r2SCAN+rVV10 predicts that an N atom (bonded to 2 C and Hf; one of 2 alike) of intact adsorbed Hf(NEtMe)4 on dried a-SiO2 slab with a free OH coverage of 1.4 nm⁻² and strained Si exposed at the surface (surface coverage 0.69 nm⁻²) (remark: one small patch, and a learned potential made the glass; the surface is metastable, as it has a lower form; at best metastable, as a reacted form is lower) has a shortest bond length N-C of 1.45 Å, a longest bond length N-C of 1.46 Å, a bond length N-Hf of 2.04 Å and a height above the adsorbate-free surface's top heavy atom of 2.2 Å.